First-principles data

According to MACE-MPA-0 (machine-learned potential), an In atom occupying a Cd lattice site (InCd) (site 3 of 3) in MgCd₅Te₆ (P2) (1 in 10) has a substitution energy of 0.72 eV.

According to PBEsol, a Hf atom occupying a Ba lattice site (HfBa) in Ruddlesden-Popper Ba₂ZrO₄ (I4/mmm) (1 in 10) has a substitution energy of 2.70 eV.

At the r²SCAN+D3(BJ)-ATM level, an Al atom occupying a Ge lattice site (AlGe) in Sr₂ZrGeO₆ (Fm3̄m) (1 in 4) shows a substitution energy of -1.45 eV.

According to HSE06, a Ge atom occupying a Si lattice site (GeSi) in Ag₂ZnSiS₄ (Pmn2₁) (1 in 4) has a substitution energy of 1.00 eV.

According to HSE06, a Ca atom occupying a Hf lattice site (CaHf) in cotunnite HfO₂ (Pnma) (1 in 16) (remark: doubtful: it includes the strain energy of another functional's geometry) has a substitution energy of 8.04 eV.

According to PET-OMAD-S (machine-learned potential), a Bi atom occupying a Te lattice site (BiTe) in RhGeTe (Pbca) (1 in 8) has a substitution energy of 0.76 eV.

At the r²SCAN+D3(BJ)-ATM level, Sn substituting for Al in SrGa2Al (Pnma) (1 in 8) (remark: doubtful: it includes the strain energy of another functional's geometry) shows a substitution energy of -0.01 eV.

According to PET-OMat-S (machine-learned potential), a Ga atom occupying a Hg lattice site (GaHg) in ordered Mg₀.₂₅Cd₀.₅Hg₀.₂₅Te (I4̄2m) (1 in 4) has a substitution energy of 0.00 eV.

At the LDA level, an Ir atom occupying a Pt lattice site (IrPt) in PtPd₆Au (P4/mmm) (1 in 4) (remark: doubtful: it includes the strain energy of another functional's geometry) shows a substitution energy of 0.48 eV.

According to PBEsol, an Au atom occupying a Ru lattice site (AuRu) in La₅Ru₂ (P1̄) (1 in 8) has a substitution energy of -0.87 eV.

According to LDA, a Hg atom occupying a Li lattice site (HgLi) in LiAlPb₂O₆ (R3) (1 in 4) (remark: doubtful: it includes the strain energy of another functional's geometry) has a substitution energy of 3.46 eV.

According to r²SCAN+SOC, Cd substituting for In in BaCu3InS4 (Ama2) (1 in 4) (remark: doubtful: it includes the strain energy of another functional's geometry) has a substitution energy of 0.43 eV.

At the optB88-vdW level, a Zr atom occupying a Nb lattice site (ZrNb) in 2H-NbSe₂ (P6₃/mmc) (1 in 8) (remark: doubtful: it includes the strain energy of another functional's geometry) shows a substitution energy of -0.88 eV.

At the TPSS level, a P atom occupying an In lattice site (P_In) in wolframite-type InVO₄ (1 in 4) (remark: doubtful: it includes the strain energy of another functional's geometry) shows a substitution energy of -0.45 eV.

According to LDA, an O atom occupying a N lattice site (ON) (next to 1 Ga and 3 In) in ordered In₀.₅Ga₀.₅N (R3m) (1 in 14) (remark: doubtful: it includes the strain energy of another functional's geometry) has a substitution energy of -2.19 eV.

According to BEEF-vdW, Pb substituting for Sn in Pd5SnSe (P4/mmm) (1 in 4) (remark: doubtful: it includes the strain energy of another functional's geometry) has a substitution energy of 0.86 eV.

According to OFR2, a S atom occupying a N lattice site (SN) (site 1 of 3) in ZrNb₂N₃ (P6̄m2) (1 in 24) (remark: doubtful: it includes the strain energy of another functional's geometry) has a substitution energy of 3.10 eV.

According to r²SCAN+rVV10+SOC, an In atom occupying a Hf lattice site (InHf) in HfSi₂ (C2/c) (1 in 10) has a substitution energy of 5.05 eV.

According to PBEsol, a Se atom occupying a S lattice site (SeS) in zinc-blende CdS (1 in 16) has a substitution energy of 0.15 eV.

According to SevenNet-l3i5 (machine-learned potential), a S atom occupying a N lattice site (S_N) (next to 3 V and 3 Zr) in Zr₂Ti₂VN₅ (R3m) (1 in 20) has a substitution energy of 1.16 eV.

At the PBEsol level, a Si atom occupying an As lattice site (SiAs) (4-fold site) in Ca₂AgCu₄As₃ (C222) (1 in 9) shows a substitution energy of 0.33 eV.

According to r2SCAN, Sn substituting for P (site 2 of 2) in Al3P2As (P21) (1 in 16) (remark: doubtful) has a substitution energy of 3.19 eV.

At the MACE-MPA-0 (machine-learned potential) level, a Bi atom occupying a Pb lattice site (BiPb) (site 1 of 3) in Pb₃CdSn₂Se₆ (P1) (1 in 6) shows a substitution energy of 0.52 eV.

At the PET-OMat-S (machine-learned potential) level, Bi substituting for Se (site 1 of 4) in 6R-TaSe2 (R3m) (1 in 16) (remark: doubtful: it includes the strain energy of another functional's geometry) shows a substitution energy of 1.79 eV.